## Zn2Al3InSi2N8 (C2)
HSE06 results
mixing energy relative to ZnAl2SiN4 and ZnIn2SiN4 in the I-42m structure: 15.31 meV per atom